{"compound": "WMoSe4", "space_group": "P-6m2, no. 187", "system": "substitutional rhenium impurity at the molybdenum site", "method": "r²SCAN+rVV10 with HSE06 band edges", "(+/0) thermodynamic transition level above the valence band edge [eV]": 0.86, "(+/0) thermodynamic transition level below the conduction band edge [eV]": 0.56}